At the r2SCAN+rVV10 level, 2H-niobium(IV) telluride shows a hyperbolic window width of 0.02 eV and an average interband dielectric loss factor ε″ over the 800–2500 nm band of 11.